Calculated properties

Formula; Space group; Theory; Remark; Top optical phonon [cm-1]
Ag2Cu7Al3; Imm2, orthorhombic; GGA-PBEsol; without LO-TO splitting; 303
ScTaRuFe; F-43m; PET-OMat-S (machine-learned potential); without LO-TO splitting; 274
Pb4S2SeTe; C2/m, monoclinic; PET-OMat-S (machine-learned potential); without LO-TO splitting; 174
La3RuIn; P63/mmc, hexagonal; GGA-PBEsol; without LO-TO splitting; 168
ZrNb3C3; R3m, rhombohedral; MACE-MPA-0 (machine-learned potential); without LO-TO splitting; 595
Y2SSeH2; P-3m1, trigonal; GGA-PBEsol; without LO-TO splitting; 1174
CsRbCd2P2; P-3m1, trigonal; DFT-LDA; without LO-TO splitting; 291
AgAl6; R-3m, rhombohedral; EAM (force field); without LO-TO splitting; 296
SrCa5Zn6; Cmmm, orthorhombic; PET-OMat-S (machine-learned potential); without LO-TO splitting; 175
BaScAu; P4/nmm; GGA-PBEsol; without LO-TO splitting; 221
Ni2ZnAl2; P-3m1, trigonal; GGA-PBEsol; without LO-TO splitting; 372
Sr2HfBiO6; P21/c, monoclinic; GGA-PBEsol; without LO-TO splitting; 679
MoInO4; P21/c; PET-OMat-S (machine-learned potential); without LO-TO splitting; 759
NaCrSe2; R3m, rhombohedral; SevenNet-0 (machine-learned potential); without LO-TO splitting; 227
Pd8AgGa2; C2/m, monoclinic; PET-OMAD-S (machine-learned potential); without LO-TO splitting; 229
BaSrPtSi; R3m; PET-MAD-S 1.6 (machine-learned potential); without LO-TO splitting; 273
In2AlPAs2; I-4m2, tetragonal; GGA-PBEsol; without LO-TO splitting; 354
La5YAs6; C2/m; GGA-PBEsol; without LO-TO splitting; 174
YMnVSi2; I-4m2; r2SCAN meta-GGA; "doubtful; without LO-TO splitting"; 409
Ti6VRh5; Cmmm, orthorhombic; MACE-MPA-0 (machine-learned potential); without LO-TO splitting; 291
Y3AsS2; P-3m1, trigonal; PET-OMAD-S (machine-learned potential); without LO-TO splitting; 282
ZrInSeS; R3m, rhombohedral; PET-OMat-S (machine-learned potential); without LO-TO splitting; 299
W6Mo; I4/mmm, tetragonal; SevenNet-l3i5 (machine-learned potential); without LO-TO splitting; 187
Rb2TiF5; Immm, orthorhombic; GGA-PBEsol; without LO-TO splitting; 494